First-principles data

1L AgInP2Se6 (CuInP2S6 prototype), without the polar distortion, lattice held at that of the polar form by PBEsol (remark: not checked against measurements; it has no polar well) → energy difference ΔE vs. the polar structure 0.0 meV per 10-atom cell
1L CuLaP2S6 (CuInP2S6 prototype), paraelectric reference structure, own optimized lattice constants by LDA (remark: not checked against measurements) → energy difference ΔE vs. the polar structure 271.82 meV per 10-atom cell
1L CuSbP2S6 (CuInP2S6 prototype), paraelectric reference structure, own optimized lattice constants by LDA (remark: not checked against measurements) → energy difference ΔE vs. the polar structure 178.98 meV per 10-atom cell
1L CuInP2Se6 (CuInP2S6 prototype), nonpolar phase at the polar phase's lattice constants, under +2% biaxial strain by LDA (remark: not checked against measurements) → energy difference ΔE vs. the polar structure 87.64 meV per 10-atom cell
1L AgScP2Se6 (CuInP2S6 prototype), paraelectric reference structure, own optimized lattice constants by LDA (remark: not checked against measurements; it has no polar well) → energy difference ΔE vs. the polar structure 0.0 meV per 10-atom cell